DFT results

InGa6P3As4 (space group R3m)
functional: DFT-PBEsol
hole conductivity effective mass (directional harmonic mean): 0.126 m_e

lead tungstate (PbWO$_{4}$) (space group I4$_{1}$/amd)
functional: LAK
hole conductivity effective mass (directional harmonic mean): 0.767 m_e

Li2ScGaSe2Te2 (space group P1, no. 1)
functional: AM05
hole conductivity effective mass (directional harmonic mean): 0.644 m_e

In$_{3}$Ga$_{2}$AlP$_{6}$ (space group Pm)
functional: DFT-PBEsol
hole conductivity effective mass (directional harmonic mean): 0.212 m_e
Hill shear modulus: 40.08 GPa
Hill-averaged Young's modulus: 102.1 GPa
Poisson's ratio ν$_{H}$ in the Hill approximation: 0.274
Vickers hardness (empirical model): 6.053 GPa